Simulation summary

r2SCAN predicts that In4Al2B2Sb3As5 (space group Amm2) has an enthalpy of mixing ΔH_mix from the Pmm2 end members In2AlBSb4 and In2AlBAs4 of 5.750 meV per atom.